formula; space group; theory; hole effective mass in the ab plane [mₑ]
Cd5PoS4; I-4m2; r²SCAN+rVV10; 0.31